Computed values

Calculations on amorphous NbYO4 in contact with GaN with r²SCAN (remark: a learned potential made the glass) yield a mass density of the insulator of 4.66 g/cm^3 and a high-frequency dielectric constant of the insulator of 4.00.
Calculations on amorphous Nb2Zr2O9 in contact with 4H-SiC with r²SCAN (remark: a learned potential made the glass) yield a mass density of the insulator of 4.16 g/cm^3 and a high-frequency dielectric constant of the insulator of 3.97.